DFT results

Within PBEsol, the (11-20) rhombohedral Al2O3 surface (R-3, no. 148) (d_slab = 4.8 Å) is found to have an average nearest-neighbor distance of 1.770 angstrom, a film thickness measured between the outermost atomic centers of 4.120 angstrom and a min. internuclear distance of 1.706 angstrom.
Within r²SCAN+D3(BJ), a two-dimensional crystal of tetradymite Bi2Te2S (2L) is found to have an average nearest-neighbor distance of 3.015 angstrom, a thickness d from the bottommost to the topmost atom of 17.21 angstrom and an average layer-to-layer distance of 10.18 angstrom.
Within PBE, the (10-10) surface of YNiAl (P-62m) (12.1 Å film) is found to have an average nearest-neighbor distance of 2.645 angstrom, a film thickness measured between the outermost atomic centers of 10.77 angstrom and a min. internuclear distance of 2.521 angstrom.
the (11-20) rhombohedral Ga5As2Sb3 surface (R3m, no. 160) (d_slab = 4.3 Å) was studied in PBE, where its average nearest-neighbor distance equals 2.542 angstrom, its film thickness measured between the outermost atomic centers equals 2.931 angstrom and its min. internuclear distance equals 2.436 angstrom.
A sheet of ZrSSe (P3m1) (2 layers) was studied in PBE+D3(BJ), where its average nearest-neighbor distance equals 2.598 angstrom, its thickness d from the bottommost to the topmost atom equals 8.957 angstrom and its average layer-to-layer distance equals 5.905 angstrom.
the (010) monoclinic Al2GaInN4 surface (Cm, no. 8) (d_slab = 6.5 Å) was studied in r2SCAN, where its average nearest-neighbor distance equals 1.872 angstrom, its film thickness measured between the outermost atomic centers equals 5.141 angstrom and its min. internuclear distance equals 1.786 angstrom.
Within LDA, the (11-20) surface of La2NiSi3 (P-6m2) (8.1 Å film) is found to have an average nearest-neighbor distance of 2.510 angstrom, a film thickness measured between the outermost atomic centers of 6.229 angstrom and a min. internuclear distance of 2.244 angstrom.
the (100) tetragonal AgLi3Cl3Br surface (I4mm, no. 107) (d_slab = 12.9 Å) was studied in PBE, where its average nearest-neighbor distance equals 2.479 angstrom, its film thickness measured between the outermost atomic centers equals 10.57 angstrom and its min. internuclear distance equals 2.330 angstrom.
the (0001) hexagonal SnCu3 surface (P6_3/mmc, no. 194) (d_slab = 6.4 Å) was studied in PBEsol, where its average nearest-neighbor distance equals 2.616 angstrom, its film thickness measured between the outermost atomic centers equals 4.756 angstrom and its min. internuclear distance equals 2.577 angstrom.
Within PBE, the (001) orthorhombic In2PtSr surface (Cmcm, no. 63) (d_slab = 8.0 Å) is found to have an average nearest-neighbor distance of 2.860 angstrom, a film thickness measured between the outermost atomic centers of 6.977 angstrom and a min. internuclear distance of 2.773 angstrom.
Within PBEsol, the (11-20) trigonal AlY2InN4 surface (P3m1, no. 156) (d_slab = 5.4 Å) is found to have an average nearest-neighbor distance of 2.026 angstrom, a film thickness measured between the outermost atomic centers of 3.815 angstrom and a min. internuclear distance of 1.805 angstrom.
Within PBE+D3(BJ), a two-dimensional crystal of monoclinic SnNbS4 (P2/m, no. 10) (4L) is found to have an average nearest-neighbor distance of 2.484 angstrom, a thickness d from the bottommost to the topmost atom of 19.76 angstrom and an average layer-to-layer distance of 5.604 angstrom.